At the DFT-PBEsol level, TaMo5(10-10) in P-3m1 (slab thickness = 3.9 Å) shows a near-Fermi-level density of states (DOS, window half-width ≈ 0.2 eV) of 1.165 states/eV per atom.
According to HISS, the (101) surface of Ti3Nb2Ru5 in P4/mmm (6.0 Å film) has a near-Fermi-level density of states (DOS, window half-width ≈ 0.2 eV) of 0.679 states/eV per atom.
According to DFT-HSE06, IrNi4 in I4/m has a near-Fermi-level density of states (DOS, window half-width ≈ 0.2 eV) of 0.412 states/eV per atom, a spin polarization near the Fermi level of -42.95 % and a largest atomic spin magnetic moment of 0.954 μB.
According to N12, Au4Al(001) in P2_13 (slab thickness = 6.9 Å) (remark: doubtful) has a near-Fermi-level density of states (DOS, window half-width ≈ 0.2 eV) of 0.345 states/eV per atom.
According to DFT-r2SCAN, a (110) film of MnNi3Ga (about 8 Å thick (on the ordered crystal's own axes), with Pt for the outermost Ni) (remark: doubtful: the cells may differ in a second way, such as a distortion that only some of them made, so their differences needn't come from the stated change) has a near-Fermi-level density of states (DOS, window half-width ≈ 0.2 eV) of 0.622 states/eV per atom, a spin polarization near the Fermi level of -23.98 % and a largest atomic spin magnetic moment of 4.145 μB.
According to BEEF-vdW, the (100) surface of Ti2C in Pnma (14.9 Å film) has a near-Fermi-level density of states (DOS, window half-width ≈ 0.2 eV) of 0.835 states/eV per atom.
At the DFT-PBEsol level, Ba2TaS2Se2(100) in I4/mmm (slab thickness = 11.9 Å) shows a near-Fermi-level density of states (DOS, window half-width ≈ 0.2 eV) of 0.427 states/eV per atom.
At the HSEsol level, Co2Pt(100) in C2/m (slab thickness = 11.6 Å) shows a near-Fermi-level density of states (DOS, window half-width ≈ 0.2 eV) of 0.294 states/eV per atom, a spin polarization near the Fermi level of -19.02 % and a largest atomic spin magnetic moment of 2.333 μB.
At the DFT-r2SCAN level, V5S4(101) in I4/m (slab thickness = 8.8 Å) shows a near-Fermi-level density of states (DOS, window half-width ≈ 0.2 eV) of 0.660 states/eV per atom.
At the TM level, a slab model of the (11-20) surface of Pd2AsTe (roughly 8 Å in thickness, outermost Te sites occupied by Se) (remark: doubtful) shows a near-Fermi-level density of states (DOS, window half-width ≈ 0.2 eV) of 0.437 states/eV per atom.
According to vdW-DF-cx, TaW2(001) in C2/m (slab thickness = 6.1 Å) has a near-Fermi-level density of states (DOS, window half-width ≈ 0.2 eV) of 0.804 states/eV per atom.
According to vdW-DF-C09, Hf2PdCu2(100) in P4/mbm (slab thickness = 3.4 Å) (remark: doubtful) has a near-Fermi-level density of states (DOS, window half-width ≈ 0.2 eV) of 0.973 states/eV per atom.
At the DFT-HSE06 level, Hf2NiP(010) in P2_1/m (slab thickness = 3.6 Å) shows a near-Fermi-level density of states (DOS, window half-width ≈ 0.2 eV) of 0.768 states/eV per atom.
At the EV93 level, a slab model of the (110) surface of Sr2CaMg3 (~9 Å thick, indexed on the ordered crystal's axes, outermost Ca replaced by Na) shows a near-Fermi-level density of states (DOS, window half-width ≈ 0.2 eV) of 0.916 states/eV per atom.
At the DFT-PBEsol level, Mg4PdBi(001) in C2/c (slab thickness = 10.5 Å) shows a near-Fermi-level density of states (DOS, window half-width ≈ 0.2 eV) of 0.340 states/eV per atom.
According to DFT-r2SCAN, the (010) surface of CaMg5Ag2 in Immm (4.3 Å film) has a near-Fermi-level density of states (DOS, window half-width ≈ 0.2 eV) of 0.766 states/eV per atom.